compound, case, method, remark, result
interstitial oxygen close to the interface of m-HfO2(001) with amorphous SiO2, "0.1 Å into the amorphous SiO2 from interface 2, bonded to 2 Si at charge 0, bonded to 2 Si at charge -2, Fermi level at the VBM of monoclinic HfO2, against O2 molecules", HISS, one site in one model; includes a wider rearrangement of the stack; the defect moves or rebonds away from this site; its depth differs with its charge; not checked against measurements, E_f (q = -2) 5.18 eV
"WO/WSi2(112) adsorption system (tetragonal phase, Si-terminated, 16.9 Si/nm² preadsorbed)", slab area 1.24 × 10⁻¹⁴ cm² per cell, r2SCAN+rVV10//rev-vdW-DF2, the same calculation in rev-vdW-DF2 missed its lab check on clean surfaces; the surface itself rearranges; the layer rearranges into a lower form than its reference, "energy of formation from W(s), H2O(g) and H2(g) -0.09 eV; change in adsorbate binding energy from the clean surface (positive = weakened, negative = strengthened) 0.28 eV"
V_Si near the SiO2/Si(111) interface, "3.8 Å past interface 2 into silicon, position bonded to 4 Si, electron chemical potential at the Si VBM, atomic chemical potential from Si", HISS, one site in one model; the defect moves or rebonds away from this site; not checked against measurements, E_f (q = +2) 3.01 eV
interstitial H near the interface of Al2O3 on cation-terminated In0.5Ga0.5As(001), "4.4 Å into the amorphous Al2O3 from interface 1, the upper cation-terminated (001) face of In0.5Ga0.5As against Al2O3, bonded to 1 O at charge +1, bonded to 1 Al at charge -1, Fermi level at the VBM of In0.5Ga0.5As, against H2 molecules", DFT (r2SCAN), one site in one model; not checked against measurements, E_f (q = 0) 2.21 eV; E_f (q = -1) 1.25 eV
O adatom on Mo(321) precovered with 10.8 F atoms per nm², slab area 1.11 × 10⁻¹⁴ cm² per cell, rev-vdW-DF2, this method missed its lab check on clean surfaces, "formation energy ΔEf with respect to gaseous H2O and H2 -1.22 eV; change in adsorbate binding energy from the clean surface (positive = weakened, negative = strengthened) 0.60 eV"
SiF3 adsorbed on Si-terminated TaSi2(10-12) precovered with 3.9 Cl per nm², 1.53 nm² cell, RPBE//rev-vdW-DF2, the same calculation in rev-vdW-DF2 missed its lab check on clean surfaces, "ΔEf (vs. HF(g), SiH4(g), H2(g)) -3.47 eV; change in adsorbate binding energy from the clean surface (positive = weakened, negative = strengthened) 0.14 eV"
CH3CHI on CH2CHCH2-precovered Ru(0001) (2.9 CH2CHCH2/nm²), slab area 1.02 × 10⁻¹⁴ cm² per cell, RPBE//rev-vdW-DF2, the same calculation in rev-vdW-DF2 missed its lab check on clean surfaces; an adsorbed state may be short-lived, "ΔEf (vs. CH4(g), HI(g), H2(g)) 2.85 eV; change in adsorbate binding energy from the clean surface (positive = weakened, negative = strengthened) -0.48 eV"
an O vacancy near the interface of orthorhombic Hf0.5Zr0.5O2(100) on amorphous Al2O3, "0.1 Å into the orthorhombic Hf0.5Zr0.5O2 from interface 2, at a site bonded to 1 Al + 1 Hf + 1 Zr, Fermi level at the VBM of orthorhombic Hf0.5Zr0.5O2, against O2 molecules", DFT (r2SCAN), one site in one model; not checked against measurements, E_f (q = +2) -0.36 eV; E_f (q = +1) 3.42 eV; E_f (q = 0) 6.64 eV
Si on Hf's site near the interface of Hf0.5Zr0.5O2/SiO2 on Si(001), "0.9 Å into the amorphous Hf0.5Zr0.5O2 from interface 2, the first interface of SiO2 with Hf0.5Zr0.5O2, at a site bonded to 6 O, Fermi level at the VBM of Si, against Si and hcp Hf", DFT (r2SCAN), one site in one model; not checked against measurements, E_f (q = -1) 4.12 eV
"SiH3SiH2/Mo3Si(110) (Si-terminated, Si precoverage 8.9 nm⁻²)", slab area 1.35 × 10⁻¹⁴ cm² per cell, r2SCAN+rVV10//rev-vdW-DF2, the same calculation in rev-vdW-DF2 missed its lab check on clean surfaces, formation energy ΔEf with respect to gaseous SiH4 and H2 -0.97 eV
Al(N(CH3)2)Cl fragment adsorbed on the aluminum-terminated (10-11) surface of Ni2Al3, -, RPBE//rev-vdW-DF2, the same calculation in rev-vdW-DF2 missed its lab check, E_f [Al(s)/CH4(g)/NH3(g)/HCl(g)/H2(g) references] -0.03 eV
interstitial oxygen in amorphous InGaZnO4, "at a site where it rests at charge 0 as a peroxide ion, with O bonded to Ga at 2.05 Å, and O bonded to In at 2.15 Å, In at 2.21 Å, In at 2.65 Å, Fermi level at the conduction band minimum, against ½O2", DFT (r2SCAN), "a learned potential made the glass; not checked against measurements, and a related check on crystals missed; one site in one model; includes a lasting rearrangement of the glass", E_f (q = -2) -0.38 eV